| formula | space group | system | theory | result |
|---|---|---|---|---|
| Zr3SiC | No. 221 | - | PBEsol | DOS near E_F (about ±0.2 eV) 0.764 states/eV per atom; VRH shear modulus G 32.85 GPa; E_Hill 91.91 GPa; single-crystal elastic constant C11 220.7 GPa; single-crystal elastic constant C12 116.5 GPa; single-crystal elastic constant C44 23.93 GPa |
| Co2Sn2Ge | No. 164 | - | rMS-RPBEl | DOS near E_F (about ±0.2 eV) 0.595 states/eV per atom |
| AgPt2Si | No. 12 | - | LDA | DOS near E_F (about ±0.2 eV) 0.311 states/eV per atom |
| ZrNiAgAl | P-6m2 | - | PBEsol | DOS near E_F (about ±0.2 eV) 0.571 states/eV per atom; VRH shear modulus G 61.32 GPa; E_Hill 160.7 GPa; single-crystal elastic constant C11 223.6 GPa; single-crystal elastic constant C12 110.5 GPa; single-crystal elastic constant C13 85.05 GPa |
| BaMg2ZnGa | No. 107 | - | AM05 | DOS near E_F (about ±0.2 eV) 0.628 states/eV per atom |
| InGa3AsBi3 | No. 160 | - | PBEsol | DOS near E_F (about ±0.2 eV) 0.136 states/eV per atom; VRH shear modulus G 19.21 GPa; E_Hill 50.22 GPa; single-crystal elastic constant C11 70.09 GPa; single-crystal elastic constant C12 31.03 GPa; single-crystal elastic constant C13 26.43 GPa |
| GaAg3 | No. 221 | - | LDA | DOS near E_F (about ±0.2 eV) 0.322 states/eV per atom |
| Zr3TaN | No. 221 | - | SG4 | DOS near E_F (about ±0.2 eV) 0.611 states/eV per atom |
| MgYAlSi2 | No. 156 | - | r2SCAN+SOC | DOS near E_F (about ±0.2 eV) 0.145 states/eV per atom |
| Fe5Ga | No. 65 | -1.6% biaxial strain parallel to (001) | WC | DOS near E_F (about ±0.2 eV) 0.840 states/eV per atom; near-E_F spin polarization -14.21 %; maximum local spin moment 2.306 μ_B |
| Cu2ZnSnSeTe3 | No. 8 | (001) biaxial strain, ε_∥ = +3%, ε_⊥ = 0 | r2SCAN | DOS near E_F (about ±0.2 eV) 0.074 states/eV per atom; total energy per atom referenced to zero strain 16.74 meV per atom; average in-plane stress (tensile positive) 3.054 GPa |
| MgSc3Ag2 | P4/mmm | - | LDA | DOS near E_F (about ±0.2 eV) 0.997 states/eV per atom |